Calculated properties

orthorhombic Mo2WTaSe8 [Imm2], indium-on-molybdenum substitution (InMo), 1 in 4
functional: r2SCAN+D3(BJ)
energy of substitution: 4.2 eV

monoclinic Ge2S3Se [Cm], tellurium-on-selenium substitution (TeSe), 1 in 6
functional: r2SCAN+D3(BJ)
energy of substitution: 0.5 eV

CuAl2-type Ta2Ni [I4/mcm], In substituting for Ni, 1 in 8
functional: SevenNet-l3i5 (machine-learned potential)
energy of substitution: 2.4 eV

CoMn2O6, technetium-on-manganese substitution (TcMn) in a sheet, 1 in 8
functional: PBEsol
energy of substitution: 1.0 eV

rhombohedral In2YRbCl6 [R3], bromine-on-chlorine substitution (BrCl) (site 2 of 2), 1 in 24
functional: r2SCAN
energy of substitution: 0.4 eV

rutile GeO2 [P42/mnm], Sn substituting for Ge, 1 in 16
functional: r2SCAN
energy of substitution: 0.4 eV

GeBi2Te4 [R-3m], Nb substituting for Bi, 1 in 8
functional: r2SCAN+rVV10
energy of substitution: 0.3 eV

2H-MoSe2, tin-on-molybdenum substitution (SnMo), 1 in 8
functional: LDA
remark: doubtful: it includes the strain energy of another functional's geometry
energy of substitution: 4.8 eV